DFT results

Formula; Symmetry; Method; Remark; ΔEf [eV/atom]
LaYAg2Te4; P21, #4; r²SCAN; -; -1.13
GaPS2Se2; C2, #5; r2SCAN+D3(BJ); -; -0.47
YTiMoIr2; I-4m2, #119; LDA; doubtful: it includes the strain energy of another functional's geometry; -0.51
RhPd; P-6m2, #187; HSE; doubtful: a missing or small moment may come from starting with too little spin, or none; 0.18
Sr2ScNbO6; C2/m, #12; r²SCAN; -; -3.43
CaFeF6; R-3, #148; SOGGA11; doubtful; -2.55
SrMg5N2Sb2; I4/mmm; PET-OMAD-S (machine-learned potential); -; -0.69
RuAl2; I4/mmm, #139; HSE; doubtful: it includes the strain energy of another functional's geometry; -0.88
Ti2NbSb; Ama2, #40; SevenNet-0 (machine-learned potential); -; -0.39
Ag2POF5; Imm2, #44; SevenNet-0 (machine-learned potential); -; -1.74
RaTe3; P-421m; PBEsol+SOC; -; -0.87
BaPdZnIn; R3m, #160; r2SCAN-L; -; -0.51
TiV2TaC4; R3m, #160; PET-OMat-S (machine-learned potential); -; -0.62
ScIrRhSi2; I-4m2, #119; HSE; -; -1.20
Ca2Cu2SbAs; P-6m2, #187; PET-OMAD-S (machine-learned potential); -; -0.73
TaVIr10; C2/m; LDA; doubtful: it includes the strain energy of another functional's geometry; -0.36
Cu2ZrS3; C2/m, #12; vdW-DF3-opt2; doubtful: it includes the strain energy of another functional's geometry; -0.99
Mg2Sc2Ag3; R-3m, #166; PET-MAD-S 1.6 (machine-learned potential); -; -0.16
SrPbN2; I-42d, #122; HSE; -; 0.17
CuBSe2; C2/m, #12; PET-OMat-S (machine-learned potential); -; -0.07
Sb2Ga2S5Se; C2, #5; r²SCAN; -; -0.46
Y6Al2O; Fm-3m, #225; r²SCAN; -; -0.89
CuGaSeTe; I212121, #24; vdW-DF3-opt2; -; -0.31
Na2PbSnCl6; R3, #146; r2SCAN+SOC; -; -1.55